Simulation summary

Crystal, System, Functional, Remark, Reaction energy between isolated reactants and isolated products [eV]
bare amorphous HfO2, "reaction Mo(PhEt)2 → Mo(PhEt)* + PhEt (Mo(PhEt)2 = bis(ethylbenzene)molybdenum), 1.19 nm² cell", ωB97M-V//r2SCAN+rVV10, not checked against measurements; its electronic state is in doubt; one patch of a glass that a learned potential made, -0.77